Crystal	Space group	Method	Reflectance (λ = 450 nm) [%]	Reflectance (λ = 550 nm) [%]	Reflectance (λ = 633 nm) [%]	Reflectance (λ = 650 nm) [%]
hcp In	P63/mmc	r2SCAN	93	93	93	93
Sc3Al	Immm, orthorhombic	r2SCAN	50	57	53	52
MgCo4In	F-43m, cubic	r2SCAN	55	63	70	71
La3Cu2Au4	C2/m, monoclinic	r2SCAN	44	46	71	73
Ca3Ni8In4	P63mc, hexagonal	r2SCAN	55	60	62	63
Pt2Cu3Zn6	P1, triclinic	r2SCAN	53	64	74	76
La2PdPt3Al2	P3m1, trigonal	r2SCAN	44	39	51	53
La2RuGe	P21/m, monoclinic	r2SCAN	51	51	53	53
MgAuZn4	F-43m, cubic	r2SCAN	75	72	72	72
Ni3Pd3Sn2	Pmmm	r2SCAN	59	67	68	68
CdBiSb	P1, triclinic	r2SCAN+rVV10	74	72	74	75
ScNiPt4Ga2	P4/mmm, tetragonal	r2SCAN	49	52	55	57
WFe4Pd	F-43m, cubic	r2SCAN	54	57	61	61
IrBiSb	P21/c, monoclinic	r2SCAN	53	50	50	50
Hf2ZnN	R-3m, rhombohedral	r2SCAN	54	55	54	54
La5CoSb2	Pbam, orthorhombic	r2SCAN+rVV10	43	44	45	44
La2NiPtSi4	Amm2, orthorhombic	r2SCAN	48	52	53	54
Ni5Pd3	P4/mmm, tetragonal	r2SCAN	67	68	71	72
Cu3Au8Al2	C2/m	r2SCAN	55	62	67	68
Sc4BiPTe2	P2/m, monoclinic	r2SCAN	35	33	36	36
La2Pd4BiAs3	P-4m2	r2SCAN	45	47	46	47
HfTiIr2	Cmcm	r2SCAN	48	52	54	54
YMgGa	P-62m, hexagonal	r2SCAN	57	61	60	61
LaPt2Al	P63/mmc	r2SCAN	45	38	52	54
Zr4CuAl	I422	r2SCAN	58	61	60	61
ordered Zn4As2.5P0.5	F-43m, cubic	r2SCAN	38	32	27	28
TaRu2Rh	P4/mmm, tetragonal	r2SCAN	63	56	56	56
Ni3Pt4Zn	I4/mmm, tetragonal	r2SCAN	63	63	65	66
Ti3AuO	Pm-3m, cubic	r2SCAN	50	58	53	54
LiLa2Rh4P3	P-4m2, tetragonal	r2SCAN	45	44	45	47
Fe3Pt2	I4/mmm, tetragonal	r2SCAN	59	61	59	58
ordered Sr0.5Ca0.5Sn3	P4/mmm, tetragonal	r2SCAN	80	84	84	83